Pd/θ-TaN(0001) (single adatom, clean Ta-terminated surface) | rev-vdW-DF2 | distance to the nearest Ta atom (at its lowest site): 2.61 Å | height above the clean surface's outermost atom (at its lowest site): 1.98 Å | Bader charge (at its lowest site): -0.70 e | magnitude of its Hirshfeld spin moment (at its lowest site): 0.00 μB
a single Hf adatom on Ta(110) | r2SCAN+rVV10 | distance to the nearest Ta atom (at the easiest hop's saddle): 2.64 Å | height above the clean surface's outermost atom (at the easiest hop's saddle): 2.07 Å | Bader charge (at the easiest hop's saddle): 0.36 e | magnitude of its Hirshfeld spin moment (at the easiest hop's saddle): 0.43 μB